Task: estimate the r2SCAN result for CsTaO3 [Cmcm].
Answer: D_calc 5.55 g/cm^3 and cohesive energy 6.07 eV atom⁻¹

Q: What does r²SCAN+rVV10 give for monoclinic Hg2AsP2Br [C2/c]?
A: The D_calc is 7.23 g/cm^3, the energy relative to the most stable decomposition products is 22 meV atom⁻¹ and the cohesive energy is 2.38 eV atom⁻¹.

Q: What does r²SCAN+rVV10 give for monoclinic Ba2Ge3Te [P2_1/m]?
A: The D_calc is 4.64 g/cm^3, the cohesive energy is 3.98 eV atom⁻¹ and the Fermi-level density of states is 0.306 per eV per atom.

Task: estimate the r²SCAN+rVV10 result for orthorhombic Nb8Pd [Fmmm].
Answer: D_calc 8.98 g/cm^3, energy relative to the most stable decomposition products 18 meV atom⁻¹, cohesive energy 6.59 eV atom⁻¹ and Fermi-level density of states 1.08 per eV per atom

Q: What does r2SCAN give for trigonal Li2AgBr3 [P-3m1]?
A: The D_calc is 4.55 g/cm^3, the energy relative to the most stable decomposition products is 15 meV atom⁻¹ and the cohesive energy is 2.97 eV atom⁻¹.

Task: estimate the PBEsol result for monoclinic In2Se2S [Cc].
Answer: D_calc 5.01 g/cm^3

Q: What does r2SCAN give for tetragonal SrAu2Ga5 [P4mm]?
A: The D_calc is 8.51 g/cm^3, the energy relative to the most stable decomposition products is -4 meV atom⁻¹, the cohesive energy is 3.31 eV atom⁻¹ and the Fermi-level density of states is 0.35 per eV per atom.

Task: estimate the r2SCAN result for cubic LuAgPb [F-43m].
Answer: D_calc 10.77 g/cm^3, cohesive energy 3.71 eV atom⁻¹ and Fermi-level density of states 0.131 per eV per atom

Q: What does r2SCAN give for Si15C17 [I-43m]?
A: The D_calc is 3.23 g/cm^3 and the cohesive energy is 6.41 eV atom⁻¹.

Q: What does PBE give for Y2Ag2Cd [I4/mmm]?
A: The D_calc is 7.14 g/cm^3, the energy relative to the most stable decomposition products is 1 meV atom⁻¹, the cohesive energy is 3.19 eV atom⁻¹ and the Fermi-level density of states is 0.53 per eV per atom.

Task: estimate the r²SCAN+U result for tetragonal Li4MnOF4 [I4/mmm].
Answer: D_calc 3.22 g/cm^3 and energy relative to the most stable decomposition products 53 meV atom⁻¹

Q: What does r²SCAN+rVV10 give for tetragonal Mg2HgTe3 [I-4m2]?
A: The D_calc is 5.17 g/cm^3 and the cohesive energy is 2.71 eV atom⁻¹.

Q: What does r2SCAN give for hexagonal Zr4SnN2S [P-6m2]?
A: The D_calc is 6.96 g/cm^3 and the Fermi-level density of states is 0.50 per eV per atom.

Task: estimate the optB86b-vdW result for hexagonal strontium oxide [P6_3/mmc].
Answer: D_calc 5.11 g/cm^3
In experiments on SrO (rock-salt, Fm-3m), the density is 5.1 g/cm³.

Q: What does r2SCAN give for rhombohedral ZnNbN2 [R3m]?
A: The D_calc is 6.88 g/cm^3 and the energy relative to the most stable decomposition products is 141 meV atom⁻¹.

Task: estimate the PBEsol result for PON [Pnma].
Answer: D_calc 2.26 g/cm^3

Task: estimate the r2SCAN result for orthorhombic RbCdScTe3 [Cmcm].
Answer: D_calc 5.03 g/cm^3 and cohesive energy 3.26 eV atom⁻¹

Task: estimate the r²SCAN+rVV10 result for orthorhombic zirconium dibromide [Pmn2_1].
Answer: D_calc 5.36 g/cm^3, energy relative to the most stable decomposition products 13 meV atom⁻¹ and cohesive energy 4.48 eV atom⁻¹
In the lab, ZrBr2 (phase not stated) shows a density of 5 g/cm³.

Q: What does vdW-DF3-opt2 give for rhombohedral Ag2I3Br4 [R-3m]?
A: The D_calc is 5.15 g/cm^3, the energy relative to the most stable decomposition products is 22 meV atom⁻¹ and the Fermi-level density of states is 0.59 per eV per atom.

Q: What does r²SCAN+rVV10 give for trigonal InGaCl6 [P312]?
A: The D_calc is 3.33 g/cm^3, the energy relative to the most stable decomposition products is 7 meV atom⁻¹ and the cohesive energy is 3.10 eV atom⁻¹.

Task: estimate the r2SCAN result for cubic LiPtBe2 [Fm-3m].
Answer: D_calc 8.62 g/cm^3, energy relative to the most stable decomposition products 19 meV atom⁻¹, cohesive energy 4.24 eV atom⁻¹ and Fermi-level density of states 0.29 per eV per atom

Task: estimate the r2SCAN result for V3CAs [Cmcm].
Answer: D_calc 6.65 g/cm^3, energy relative to the most stable decomposition products 23 meV atom⁻¹, cohesive energy 5.50 eV atom⁻¹ and Fermi-level density of states 0.66 per eV per atom

Task: estimate the optB86b-vdW result for TeSe [P2].
Answer: D_calc 5.82 g/cm^3, energy relative to the most stable decomposition products 36 meV atom⁻¹ and Fermi-level density of states 0.01 per eV per atom

Task: estimate the PBEsol result for PdTiTe2 [Pmn21].
Answer: D_calc 6.80 g/cm^3

Q: What does r²SCAN+rVV10 give for trigonal LiTi2TaS6 [P-3m1]?
A: The D_calc is 4.42 g/cm^3, the energy relative to the most stable decomposition products is 37 meV atom⁻¹, the cohesive energy is 5.30 eV atom⁻¹ and the Fermi-level density of states is 0.49 per eV per atom.

Q: What does r2SCAN give for scheelite-type YVO4 [I41/a]?
A: The D_calc is 4.78 g/cm^3, the energy relative to the most stable decomposition products is 23 meV atom⁻¹ and the cohesive energy is 6.63 eV atom⁻¹.
Experimentally, YVO4 (I41/amd) has a density of 4.22 g/cm³ (298 K).

Q: What does r2SCAN give for cubic Fe3RuN [Pm-3m]?
A: The D_calc is 8.20 g/cm^3, the energy relative to the most stable decomposition products is 115 meV atom⁻¹, the cohesive energy is 4.97 eV atom⁻¹ and the Fermi-level density of states is 0.69 per eV per atom.

Q: What does r²SCAN+rVV10 give for hexagonal Na2BaCu3P3 [P-6m2]?
A: The D_calc is 4.39 g/cm^3, the energy relative to the most stable decomposition products is 73 meV atom⁻¹, the cohesive energy is 3.56 eV atom⁻¹ and the Fermi-level density of states is 0.44 per eV per atom.

Task: estimate the r²SCAN+rVV10 result for PbCl2 [P-62m].
Answer: D_calc 6.15 g/cm^3 and cohesive energy 3.35 eV atom⁻¹
Experiment gives PbCl2 (Pnma) a density of 5.85 g/cm³ (293 K) and a cohesive energy of 2.7 eV per atom.

Q: What does rev-vdW-DF2 give for tetragonal BaY2Bi4Te2 [P4mm]?
A: The D_calc is 7.85 g/cm^3, the energy relative to the most stable decomposition products is 103 meV atom⁻¹ and the Fermi-level density of states is 0.26 per eV per atom.

Task: estimate the r²SCAN+rVV10 result for monoclinic Hg2BO3 [C2].
Answer: D_calc 8.19 g/cm^3 and cohesive energy 3.94 eV atom⁻¹

Q: What does r2SCAN give for hexagonal Tc6RuRh [P-6m2]?
A: The D_calc is 11.71 g/cm^3, the cohesive energy is 6.22 eV atom⁻¹ and the Fermi-level density of states is 0.887 per eV per atom.